Within DFT (PBEsol), AlBa₂SbO₆ [P4/mmm] is found to have a computed energy gap of 0.42 eV.
Within PBE+D3(BJ), MoSTe [P3̄m1] (under biaxial strain of -0.8% in the (0001) plane) is found to have a strain energy of 1.904 meV atom⁻¹ and a mean biaxial stress (tension positive) of -1.738 GPa.
Sn₂CaBaO₆ [P4/mmm] was studied in r2SCAN meta-GGA (remark: doubtful), where its hole conductivity effective mass (directional harmonic mean) equals 1.242 m0.
Within rVV10, MgGe₂ZrO₅ [P3m1] is found to have an atomic volume of 15.4 Å3/atom.